{"compound": "TaHf3C4", "space_group": "Pm-3m", "method": "HSE06", "DOS near E_F (about ±0.2 eV) [states/eV per atom]": 0.136}
{"compound": "Hf4InC2As", "space_group": "P-6m2", "method": "MACE-MPA-0 (machine-learned potential)", "K_0 [GPa]": 146}
{"compound": "AlGaScN3", "space_group": "No. 186", "method": "PET-MAD-S 1.6 (machine-learned potential)", "lowest optical-branch frequency at the BZ center (negative for an imaginary mode) [cm-1]": 62.82, "κ_l,avg (300 K) [W/(m K)]": 61.54, "phonon thermal conductivity perpendicular to the c-axis at room temperature [W/(m K)]": 74.22, "κ_L along the c axis at room temperature [W/(m K)]": 36.17, "mean phonon thermal conductivity κ_ph at room temperature, excluding phonon-isotope scattering [W/(m K)]": 63.17}
{"compound": "Sc2Sr2O5", "space_group": "No. 123", "method": "BLYP", "formation enthalpy [eV/atom]": -3.33}
{"compound": "Ru2WNbTa2", "space_group": "No. 65", "system": "-3% uniaxial strain along [001]", "method": "r²SCAN", "longest Ru bond length in the first coordination shell [angstrom]": 3.250, "mean transverse normal strain [%]": 0.983}
{"compound": "Ga2Al2N3P", "space_group": "Cm", "method": "PBEsol", "remark": "without LO-TO splitting", "highest-frequency Γ mode without LO–TO splitting [cm-1]": 658}
{"compound": "SrMg2Br6", "space_group": "No. 189", "method": "LAK", "m_e* [mₑ]": 0.32}
{"compound": "Li2ZnScInSe4S", "space_group": "Cm", "method": "PBEsol", "ε(0)": 9.1}
{"compound": "Ga2In2PAs3", "space_group": "No. 156", "system": "+3.6% uniaxial strain along [0001]", "method": "r²SCAN", "elastic strain energy [meV atom⁻¹]": 12.63, "σ_uniaxial (tensile > 0) [GPa]": 4.389}
{"compound": "AlCoMn", "space_group": "No. 129", "method": "rMS-RPBEl", "net magnetization [μ_B/atom]": 0.57}
{"compound": "ceria (cerium(IV) oxide)", "space_group": "No. 225", "system": "+1.5% shear strain between [001] and [110]", "method": "PBEsol", "ε(0)": 28.2, "experimental value": "unstrained CeO2 (Fm-3m): static permittivity = 21.2 (293 K, at 0.5 to 1.5 MHz)"}
{"compound": "Pd8CuCo", "space_group": "No. 65", "system": "at 9 GPa", "method": "r²SCAN", "lowest optical-branch frequency at the BZ center (negative for an imaginary mode) [cm-1]": 93.91}